Calculated properties

[r2SCAN+rVV10] Ac1 Eu1 S2 (P4/mmm, No. 123): Drude plasma energy ħΩ_p = 3.84 eV, r.m.s. Fermi speed = 6.99 ×10⁵ m/s, ρ·λ = 24.3 ×10⁻¹⁶ Ω m², min. plasma freq. = 3.60 eV, maximum Drude plasma frequency = 4.28 eV, ρλ product along the best axis = 20.0 ×10⁻¹⁶ Ω m²
[r2SCAN+rVV10] As4 La8 P3 S1 (R3̄m, No. 166): Drude plasma energy ħΩ_p = 2.55 eV, r.m.s. Fermi speed = 6.24 ×10⁵ m/s, ρ·λ = 47.3 ×10⁻¹⁶ Ω m²
[r2SCAN+rVV10] Ti3NbSe8 (R-3m): Drude plasma energy ħΩ_p = 2.74 eV, r.m.s. Fermi speed = 3.80 ×10⁵ m/s, ρ·λ = 26.4 ×10⁻¹⁶ Ω m², min. plasma freq. = 1.07 eV, maximum Drude plasma frequency = 3.27 eV, ρλ product along the best axis = 18.8 ×10⁻¹⁶ Ω m²
[r2SCAN] Ba1 Rh4 Y1 (F4̄3m, No. 216): Drude plasma energy ħΩ_p = 4.33 eV, r.m.s. Fermi speed = 4.49 ×10⁵ m/s, ρ·λ = 12.6 ×10⁻¹⁶ Ω m²